Computed values

When a Pd–H defect pair (Pd_Si–H_i) in diamond cubic silicon (Fd-3m) (charge +1) is calculated with r2SCAN (remark: such values missed their lab check; one k-point can split like atoms by about 0.3 eV; the frozen core may make Si's shifts 10 to 20% too large), the initial-state Si 2p binding-energy shift from the perfect crystal (mean over 2 atoms 3.9 Å from the defect's centre) is 0.33 eV and the initial-state Si 2p binding-energy shift from the perfect crystal (mean over 2 atoms 4.3 Å from the defect's centre) is 0.30 eV.